Computed values

Calculations on titanium orthosilicate (No. 30) ((001)-plane biaxial strain: -1%) with PBE yield a longest center-to-vertex distance in the Si coordination polyhedron of 1.902 Å and a lattice strain Δd/d0 of the (001) planes of 0.868 %. With PBEsol, we obtain for ordered Hf0.5Zr0.5NbSi2 (No. 47) (at a pressure of 3 GPa) a longest center-to-vertex distance in the Si coordination polyhedron of 3.018 Å and a relative volume change of -2.002 %.